[r2SCAN on r2SCAN+rVV10 geometries] a free-standing (101) film of 6 cation layers cut from tetragonal (P42/nmc) Hf0.5Zr0.5O2, indexed on a 3.6 × 3.6 × 5.2 Å cell, Hf and Zr in alternate planes, 1×2 cell, bare, doped with 1 Si for Hf per 90 Å² cell, dopants in the outermost cation layer at the face with the lower vacuum level before doping (remark: the same calculation in r2SCAN+rVV10 missed its lab check): E_seg (vs. middle of the slab, negative = favorable) = -0.289 eV per Si